- clean W(110), reaction C4H11OSi* + H2O → SiMe3(OMe) + OH* at a full inhibitor layer of methoxytrimethylsilane (bound by SiMe3(OMe) → SiC4H11O* + ½ H2; 2.7 per nm²), 1.48 nm² cell: r2SCAN+rVV10 (remark: some of the layer's molecules broke further as it was packed) ΔZPE‡ relative to the separated reactants 0.01 eV
- hydrogenated amorphous silicon carbonitride (a-SiCN:H, 39 at.% H, Si36N22C28H54 cell), reaction Si-CH3 + H2 → Si-H + CH4 of one molecule with one Si-CH3 bond, at one 1.85 Å bond picked for a low product, with the attacked Si bonded to 2 N and 2 C, and the leaving C to 3 H and 1 Si at angles of 108°, 110° and 114° to the bond: r2SCAN+rVV10 (remark: the glass is a bond-switching model; other bonds change too) zero-point energy correction to the transition-state energy relative to the free gas and the empty glass 0.15 eV
- clean, stepped (001) surface of silicon (2×1, SB steps, rebonded edge), reaction SiH3CH3(g) → SiH2CH3* + H* (dissociative adsorption) at two neighbouring rebonded atoms at a step's foot (bare Si and bare Si), 4.73 nm² cell: r2SCAN+rVV10 (remark: the steps were kept buckled, though a level form with spins is lower in some methods) ZPE(TS) − ZPE(separated reactants) -0.02 eV
- Si-rich hydrogenated amorphous silicon nitride (a-SiN:H, 13 at.% H, Si52N56H16 supercell), reaction Si-Si + HF → Si-F + H-Si of one molecule with one Si-Si bond, at one 2.34 Å bond picked as typical, with the attacked Si bonded to 3 N and 1 Si, and the leaving Si to 3 N and 1 Si at angles of 94°, 101° and 129° to the bond: r2SCAN+rVV10 (remark: the glass is a bond-switching model; other bonds change too; the highest of 2 saddles) zero-point energy correction to the transition-state energy relative to the free gas and the empty glass -0.04 eV
- amorphous SiBCN (hydrogen content 8 at.%, cell composition Si28B24N54C8H10), reaction B-C + NH3 → B-NH2 + H-C of one molecule with one B-C bond, at one 1.62 Å bond picked as typical, with the attacked B bonded to 2 N and 1 C, and the leaving C to 3 B and 1 Si at angles of 104°, 113° and 133° to the bond: r2SCAN+rVV10 (remark: the glass is a bond-switching model; this glass's gap and easiest reactions may be those of defects) zero-point energy correction to the transition-state energy relative to the free gas and the empty glass 0.00 eV, zero-point contribution to the energy of reaction (referenced to the isolated molecule and pristine glass) 0.12 eV
- (0001) face of beta-Si3N4 carrying 6.0 NH2 and 6.0 NH groups per square nanometer, etch step (*N)2SiF2 + HF(g) + iPrOH(g) → (*N)SiF3 + *NH + CH3(CH(CH3)(OH))(g) (HF breaking the Si-N back bond, with iPrOH as the proton's relay; once the site has reacted with 1 HF; the site also has a dative bond to *NH2), 1.50 nm² cell: r2SCAN+rVV10 ΔZPE (separated reactants → TS) 0.12 eV, ZPE contribution to the overall reaction energy (reactants and products both separated) 0.14 eV
- P-doped amorphous SiO2 (PSG) with eight Si atoms for every P atom (simulation cell Si32P4O74), reaction P-O + HCl → P-Cl + H-O of one molecule with one P-O bond, at one 1.56 Å bond picked as typical, with the attacked P bonded to 4 O, and the leaving O to 1 P and 1 Si at an angle of 144° to the bond: r2SCAN+rVV10 (remark: the glass is a bond-switching model; other bonds change too; the highest of 2 saddles; rough, as the saddle's unstable mode wasn't resolved; a higher saddle may lie on the way) zero-point energy correction to the transition-state energy relative to the free gas and the empty glass 0.14 eV
- fluorosilicate glass (SiOF) with 7% F (modelled as Si36F8O68), reaction Si-O + HCl → Si-Cl + H-O of one molecule with one Si-O bond, at one 1.6 Å bond picked as typical, with the attacked Si bonded to 3 O and 1 F, and the leaving O to 2 Si at an angle of 136° to the bond: r2SCAN+rVV10 (remark: the glass is a bond-switching model; the highest of 2 saddles) zero-point energy correction to the transition-state energy relative to the free gas and the empty glass 0.08 eV
- a-SiO2, reaction Si-O + NH3 → Si-NH2 + H-O of one molecule with one Si-O bond, at one 1.61 Å bond picked as typical, with the attacked Si bonded to 4 O, and the leaving O to 2 Si at an angle of 158° to the bond: r2SCAN+rVV10 (remark: a learned potential made the glass) zero-point energy correction to the transition-state energy relative to the free gas and the empty glass 0.02 eV, zero-point contribution to the energy of reaction (referenced to the isolated molecule and pristine glass) 0.09 eV
- fluorinated wurtzite ZnO(10-10), with 11.9 F per nm², ligand transfer F* + Al(C2H5)3 → C2H5* + AlF(C2H5)2, which hands C2H5 to a top Zn atom (originally bonded to 4 F and 1 O), 1.34 nm² cell: r2SCAN+rVV10 (remark: the surface is metastable, as it has a lower form) ΔZPE of the transition state relative to the separated reactants 0.01 eV, zero-point contribution to the reaction energy with reactants and products both at infinite separation -0.01 eV
- stepped (000-1) surface of 4H-SiC (bilayer step height), all other surface sites capped by H, reaction SiHCl3(g) → SiHCl2* + Cl* (dissociative adsorption) at two neighbouring atoms of a step's edge (bare Si and bare Si), 2.62 nm² cell: r2SCAN+rVV10 (remark: a structure isn't fully relaxed; its electronic state is in doubt) ZPE(TS) − ZPE(separated reactants) -0.02 eV, zero-point energy correction to the adsorption energy before reaction 0.01 eV, change in the product's energy relative to the separated reactants on including ZPE 0.05 eV
- a-AlN, reaction Al-N + NH3 → Al-NH2 + H-N of one molecule with one Al-N bond, at one 1.9 Å bond picked as typical, with the attacked Al bonded to 4 N, and the leaving N to 4 Al at angles of 112°, 116° and 121° to the bond: r2SCAN+rVV10 (remark: a learned potential made the glass; other bonds change too; the attacked bond doesn't fully break) zero-point energy correction to the transition-state energy relative to the free gas and the empty glass 0.02 eV, zero-point contribution to the energy of reaction (referenced to the isolated molecule and pristine glass) 0.16 eV
- hydroxylated α-Al2O3(0001) surface (15.3 bridging OH nm⁻²), reaction O-AlMe2* + O3 → O-AlMe(OOOMe)* (oxidant's insertion; following O-H* + AlMe3 → O-AlMe2* + CH4; the grafted Al is bonded to one O and one OH of the surface), 1.37 nm² cell: r2SCAN+rVV10 (remark: its electronic state is in doubt) ZPE(TS) − ZPE(separated reactants) 0.01 eV
- a-Hf2Si2O5N2, reaction Si-N + H2O → Si-OH + H-N of one molecule with one Si-N bond, at one 1.69 Å bond picked for a low transition state, with the attacked Si bonded to 3 O and 1 N, and the leaving N to 1 Si and 3 Hf at angles of 95°, 97° and 138° to the bond: r2SCAN+rVV10 (remark: a learned potential made the glass; other bonds change too; the attacked bond doesn't fully break) zero-point energy correction to the transition-state energy relative to the free gas and the empty glass -0.01 eV, zero-point contribution to the energy of reaction (referenced to the isolated molecule and pristine glass) 0.11 eV
- a-GeS2, reaction Ge-S + H2O → Ge-OH + H-S of one molecule with one Ge-S bond, at one 2.22 Å bond picked as typical, with the attacked Ge bonded to 4 S, and the leaving S to 2 Ge at an angle of 100° to the bond: r2SCAN+rVV10 (remark: a learned potential made the glass; rough, as the saddle's unstable mode wasn't resolved; a higher saddle may lie on the way) zero-point energy correction to the transition-state energy relative to the free gas and the empty glass 0.03 eV
- a-HfAl2O5, reaction Al-O + H2O → Al-OH + H-O of one molecule with one Al-O bond, at one 1.71 Å bond picked for a low transition state, with the attacked Al bonded to 4 O, and the leaving O to 2 Al and 1 Hf at angles of 123° and 128° to the bond: r2SCAN+rVV10 (remark: a learned potential made the glass; other bonds change too; the attacked bond doesn't fully break) zero-point energy correction to the transition-state energy relative to the free gas and the empty glass 0.03 eV, zero-point contribution to the energy of reaction (referenced to the isolated molecule and pristine glass) 0.13 eV
- a-La2Si2O7, reaction Si-O + H2O → Si-OH + H-O of one molecule with one Si-O bond, at one 1.59 Å bond picked for a low transition state, with the attacked Si bonded to 4 O, and the leaving O to 1 Si and 2 La at angles of 105° and 141° to the bond: r2SCAN+rVV10 (remark: a learned potential made the glass; other bonds change too; rough, as the saddle's unstable mode wasn't resolved; the attacked bond doesn't fully break; a higher saddle may lie on the way) zero-point energy correction to the transition-state energy relative to the free gas and the empty glass 0.09 eV